Q: What does PBEsol give for Si: the Si(001) surface with 1 Cl, 1 Ge and 3 Si added, structure de6c83?
A: The energy from the start is 0.08 eV.

Task: estimate the r²SCAN result for HfO2: the (−111) surface of monoclinic HfO2 with 1 N, 1 O and 2 H added, structure 4d0846.
Answer: energy from the start -5.21 eV